First-principles data

MACE-MPA-0+D3(BJ) (machine-learned potential) predicts that trigonal In4Te2SeS [P3m1, #156] has a polycrystalline shear modulus in the Voigt-Reuss-Hill approximation of 11.48 GPa, a Young's modulus E in the Hill approximation of 29.75 GPa, a C11 of 52.01 GPa, a C12 of 18.53 GPa, a C13 of 11.40 GPa and a C33 of 36.74 GPa.
GLLB-SC predicts that Pb2ZrTiO6 [P4mm] (+1.2% biaxial strain in the (001) plane) (remark: doubtful) has a CBM effective mass of 1.12 m_0.
PBE+U predicts that K3GdO3 [C2/m] has a cell volume per atom of 23.1 Å3/atom.
r²SCAN gives 4H-SiC [P63mc] (+1.2% shear strain between [11-20] and [1-100]) a calculated E_gap of 2.53 eV. As measured, unstrained SiC (4H, P63mc) has a band gap of 3.27 eV.
GGA-PBEsol predicts that monoclinic Ti3PtSi4 [Pm, #6] ((001) biaxial strain, ε = +3%) has an out-of-plane strain ε_⊥ for the (001) orientation of -4.076 %.
LDA predicts that orthorhombic Al3B5N8 [Pmm2, #25] has a cell volume per atom of 9.6 Å3/atom.
PBE+U predicts that Na3Cr2FeO6 [C2/m] has a ΔE_f of -2.11 eV per atom.
r2SCAN+D3(BJ) predicts that trigonal Hg4Ga4SSe7 [P3m1, #156] has a mean density of states in a window of roughly ±0.4 eV centred on E_F of 0.456 states/eV per atom.
r²SCAN predicts that tetragonal LiCoNbO4 [P4322, #95] has a magnetization M of 0.00 μ_B/atom.
GGA-PBEsol gives rhombohedral PdNi [R-3m, #166] ((0001) biaxial strain, ε = -2%) a mean density of states in a window of roughly ±0.2 eV centred on E_F of 1.574 states/eV per atom, a mean Fermi velocity ⟨v_F⟩ of 3.013 10⁵ m/s, an electron spin polarization in an energy window around E_F of -74.16 %, a maximum site-projected spin moment of 0.827 μB, a strain energy of 13.80 meV atom⁻¹ and a mean in-plane stress σ_∥ (positive = tensile) of -8.743 GPa.
GGA-PBEsol predicts that NbAu7 [Im-3m] (on the lattice of FeAu7) has a mean density of states in a window of roughly ±0.2 eV centred on E_F of 1.350 states/eV per atom.
PBE+D3(BJ)-ATM gives rock-salt TiN [Fm-3m] (-0.75% biaxial strain in the (001) plane) a mean density of states in a window of roughly ±0.2 eV centred on E_F of 0.406 states/eV per atom, a mean Fermi velocity ⟨v_F⟩ of 7.245 10⁵ m/s, a strain energy of 2.227 meV atom⁻¹ and a mean in-plane stress σ_∥ (positive = tensile) of -5.381 GPa.